DFT results

Mo Σ5(310) GB + O_i (site 1) + C_i (site 2) + S_Mo (tight site) by r²SCAN (our DFT code, on a learned potential's structure) => specific resistance 1.650 fΩ m²
the insertion of Al(CH3) into ClH2Si-Br by MP2 (PySCF) => binding energy of the complex 10.85 kJ/mol, insertion barrier 14.69 kJ/mol, reaction energy -188.99 kJ/mol
atomic oxygen on the Ir monolayer supported on Cd/Ag(111) at a strain of +4% by BEEF-vdW (Quantum ESPRESSO) => O adsorption energy at 1/4 ML -3.05 eV, O adsorption energy from 1/4 to 1/2 ML -1.88 eV, O adsorption energy from 1/2 to 1 ML -1.62 eV, change in work function at 1/4 ML -0.15 eV, upright O vibration at 1/4 ML 265 cm⁻¹
Cu Σ13(510) GB with interstitial C at site 1 and substitutional C at the large-volume site by r²SCAN (our DFT code, relaxing) => segregation energy per defect -1.19 eV, boundary energy -0.224 J/m², excess volume 0.822 Å, specific resistance 0.6795 fΩ m²
P-doped a-Ti0.33Si0.67/Si contact (sample 1, dopant on Si site 1 in plane 5, with 4 Si neighbors) by DFT-r2SCAN => volume added by the dopant -0.693 Å³, energy left once the dopant is taken out 0.0010 eV, volume change left once the dopant is taken out, in size 0.21 Å³
-2.2%-strained platinum (111) surface with adsorbed O atoms by r²SCAN (VASP) => O adsorption energy at 1/4 ML -1.08 eV, O adsorption energy from 1/4 to 1/2 ML -0.292 eV, O adsorption energy from 1/2 to 1 ML 0.906 eV, change in work function at 1/4 ML 0.11 eV
a Σ3(112) grain boundary in Rh with its tight atom taken out by PET-MAD (a learned potential) => segregation energy per defect -1.05 eV, boundary energy 1.63 J/m², excess volume 0.383 Å
the insertion of SiH2 into H3C-SiH3 by MP2 (PySCF) => insertion barrier 40.72 kJ/mol, singlet-triplet gap of the attacker 69.86 kJ/mol
O-covered Hf(0001) by HSE06 (our DFT code, free layers: 2, layers: 4) => O adsorption energy at 1/4 ML -6.25 eV, change in work function at 1/4 ML -0.49 eV
O hopping along Si³⁺-Si³⁺-O at a Si(110)/SiO2 interface, model H (entry 10: Si-Si 2.32 Å, Si-O-Si 122°) by PET-MAD (a learned potential) => energy change in the hop 6.49 eV, migration barrier 7.18 eV
N migration along Si²⁺–O–Si³⁺ at the Si(001)/SiO2 interface under -1.2% strain (model B, across site 19, Si–O–Si angle 148°) by PET-MAD (a learned potential) => formation energy relative to the atom in crystalline Si 3.27 eV, energy change in the hop -0.190 eV
oxygen adlayer formed by exposing Ru(0001) to 10 langmuirs of O2 at 300 K by BEEF-vdW (VASP) => adsorption energy of the last O atoms -1.79 eV, mean O adsorption energy -2.24 eV
O/Ag(1 ML)/Au(111) by HSE06 (our DFT code) => O adsorption energy at 1/4 ML 0.113 eV, change in work function at 1/4 ML 1.42 eV
oxygen on a monolayer of Ir on Os on Ru(0001) at +2.5% strain by PET-MAD (a learned potential) => O adsorption energy at 1/4 ML -2.62 eV, O adsorption energy from 1/4 to 1/2 ML -2.11 eV, O adsorption energy from 1/2 to 1 ML -0.84 eV, upright O vibration at 1/4 ML 453 cm⁻¹
S substituting for Ge in plane 1 at the interface of amorphous Ti0.50(Si,Ge)0.50 on Si0.5Ge0.5 (site 3, with 3 Ti, 2 Ge and 1 Si neighbors, sample 2) by HSE06+SOC => segregation energy from the bulk -2.34 eV, shift of the electron barrier 0.103 eV
(10-11) GB in Ru with two substitutional S solutes, one at the site of large Voronoi volume and one at the site of small Voronoi volume by PET-MAD (a learned potential) => segregation energy per defect -0.912 eV, boundary energy -1.82 J/m², excess volume 4.04 Å
aluminum diffusing along Si(2+)-O-Ge, with Ge in place of Si(4+), at the SiO2-on-Si(001) interface (model B, across 21, Si-O-Si angle 150 degrees) by r²SCAN (VASP, relaxed, arrangements: 3) => energy change in the hop -0.765 eV, migration barrier 0.484 eV
Cu Σ9(221) GB + S_i (site 1, 2× cell) by PET-MAD (a learned potential) => segregation energy per defect -0.486 eV, boundary energy 0.673 J/m², excess volume 0.633 Å
lead atom hopping via Si⁰–C–NH, with carbon in place of Si⁺ and NH in place of oxygen, in model A of the +1.4%-strained Si(110)–SiO2 interface (entry no. 46, Si–Si distance 2.36 Å, Si–O–Si angle 146°) by PET-MAD (a learned potential) => energy change in the hop -2.35 eV, migration barrier 1.09 eV
P for Si in plane 1 (site 1, with 2 Pt and 2 Si as neighbours) at a contact of amorphous Pt0.50Si0.50 on Si, sample 2 by DFT-r2SCAN => volume added by the dopant 0.965 Å³, energy left once the dopant is taken out 0.00063 eV, volume change left once the dopant is taken out, in size 0.17 Å³
a Σ11(113) grain boundary in Ir with C in hole 1, in a 2-fold cell by r²SCAN (VASP, on a learned potential's structure, mesh ang: 32) => segregation energy per defect -0.803 eV, boundary energy 0.0935 J/m²
Ge-site In impurity in the a-Ti0.62(Si,Ge)0.38 contact layer on Si0.5Ge0.5 (sample 3, site 7, coordination shell: 8 Ti, 1 Si) by PET-MAD (a learned potential, unrelaxed) => segregation energy from the bulk 0.376 eV
B-doped a-Ti0.33Si0.67/Si contact (sample 4, dopant on Si site 2 in plane 2, with 4 Si neighbors) by PET-MAD (a learned potential, unrelaxed) => segregation energy from the bulk -0.0496 eV
BCl insertion into H3Si-SiH3 by ωB97M-V (PySCF, def2-TZVPD) => insertion barrier 60.30 kJ/mol, reaction energy -217.38 kJ/mol, singlet-triplet gap of the attacker 252.15 kJ/mol